First-principles data

HSE06 gives YAgCuSn (F-43m, No. 216) (on the lattice of YAgCuPb) an electronic density of states near the Fermi level (within about 0.2 eV) of 0.261 states/eV per atom.
r²SCAN+rVV10 gives LaGa₂ (Fd-3m, No. 227) an electronic density of states near the Fermi level (within about 0.2 eV) of 0.512 states/eV per atom.
PBEsol gives VNbO₄ (Cmmm, No. 65) an electronic density of states near the Fermi level (within about 0.2 eV) of 0.571 states/eV per atom, a spin polarisation near the Fermi level of 82.63 %, a highest spin moment of any atom of 1.486 μ_B and a ΔE relative to P-421m of 33.26 meV per atom.
HSE06 gives NbAu2Co (P4/mmm) (remark: doubtful: the cell isn't fully relaxed) an electronic density of states near the Fermi level (within about 0.2 eV) of 0.601 states/eV per atom, a spin polarisation near the Fermi level of 15.63 %, a Voigt–Reuss–Hill shear modulus of 51.44 GPa, a Hill Young's modulus EH of 138.8 GPa, a c11 of 190.0 GPa and a c12 of 136.0 GPa.